Simulation summary

crystal & symmetry & system & theory & remark & result \\
\hline
zinc-blende InAs & F-43m & Pt substituting for In, 1 in 16 & SCAN+rVV10 & doubtful: the moment doesn't fit the electron count, so bands are partly filled on this k-mesh & net magnetic moment of the simulation cell (spin only) 1.594 Bohr magnetons; highest spin magnetic moment among all atomic sites 0.447 Bohr magnetons \\
RhPd2Cu5 & Fmmm & - & PBEsol+DMFT & - & largest long-lived d-shell local moment in the paramagnetic state 0.214 Bohr magnetons; highest instantaneous on-site magnetic moment of the d electrons 1.129 Bohr magnetons \\
SrTl3 & - & (111) slab, about 8 Å thick, with Ca for the outermost Sr & DFT-HSE06 & - & work function Φ 3.48 eV \\
Cu4Zn2SnGeSe8 & Amm2 & - & DFT-PBEsol & - & V/N 22.1 Å³/atom \\
KZnSb & P-6m2 & neutral Zn vacancy, 24-atom cell, from the pure elements & WC & doubtful: it includes the strain energy of another functional's geometry & defect formation enthalpy ΔHf 1.26 eV \\
Sc3AgRh2Ge3 & Amm2 & - & TM & - & D(E) averaged from about 0.4 eV below to about 0.4 eV above EF 0.525 states/eV per atom \\
Pb3Se2Te & P-3m1 & neutral Pb monovacancy (next to 6 Se), 24-atom cell & DFT-r2SCAN & - & mean outward relaxation of the nearest neighbours around the defect 0.119 angstrom; maximum displacement of a host atom from its unrelaxed position 0.120 angstrom \\
GeSe2 (germanium diselenide) & P41212 & - & DFT-HSE06 & - & V/N 28.3 Å³/atom \\
CuC4NH3I & P-1 & - & mBEEF & doubtful & hole conductivity effective mass (directional harmonic mean) 2.457 m_e \\
La4Zn2In & R-3m & neutral La on the Zn site, 28-atom cell, from the pure elements & DFT-r2SCAN & - & defect formation enthalpy ΔHf 1.12 eV \\
MgI2 (magnesium iodide) & R-3m & atomically thin sheet, 2 layers & r²SCAN+D3(BJ) & - & ionization energy 6.72 eV \\
SrNi4P2 & P42/mnm & - & DFT-PBEsol & - & bulk modulus K 156 GPa \\
YIr2GaSi & P4/nmm & Lu atom occupying an Y lattice site, 1 in 8 & r²SCAN+SOC & - & ΔE_sub 0.17 eV \\
YPtAu2 & I-4m2 & neutral Y-on-Au antisite (site 2 of 2), 36-atom cell, from the pure elements & DFT-PBEsol & - & defect formation enthalpy ΔHf 0.04 eV \\
LaRu2Sb2 & - & (101) slab, about 8 Å thick (on the ordered crystal's own axes), with As for the outermost Sb & DFT-HSE06 & - & magnetic moment 0.21 μB/atom \\
La3Co2Sn7 & P2/m & Pt atom occupying a Co lattice site, 1 in 4 & SevenNet-l3i5 (machine-learned potential) & - & ΔE_sub -1.04 eV \\
ZrPdNiSn & F-43m & Hf atom occupying a Zr lattice site, 1 in 8 & r²SCAN+rVV10 & - & ΔE_sub 0.12 eV \\
Hf3PtS8 & P2/m & - & rVV10 & - & V/N 22.0 Å³/atom \\
PdSi2P3 & Imm2 & S atom occupying a P lattice site (next to 2 Pd and 2 Si), 1 in 15 & WC & doubtful: the average over energy may be far from the value at the Fermi level itself, and can even change the other way & D(E) averaged from about 0.4 eV below to about 0.4 eV above EF 0.169 states/eV per atom \\
Ca3Cu8Ga3 & P-1 & - & HISS & - & D(E) averaged from about 0.4 eV below to about 0.4 eV above EF 0.313 states/eV per atom \\
Mg3Y3AuCu2 & P-62m & (10-10) surface, 19.2 Å film & DFT-HSE06 & doubtful: it includes the strain energy of another functional's geometry & surface energy σ 1.24 J/m² \\
TiRuGe & Pnma & - & optB88-vdW & - & D(E) averaged from about 0.4 eV below to about 0.4 eV above EF 0.594 states/eV per atom \\
MgHg2Te3 & P3m1 & neutral Te monovacancy (site 1 of 6), 48-atom cell & DFT-r2SCAN & doubtful: the result may have an error that comes from the set-up or the analysis & mean outward relaxation of the nearest neighbours around the defect -0.456 angstrom \\
Au8ZnAl2 & P-1 & - & DFT-PBEsol & - & V/N 16.7 Å³/atom \\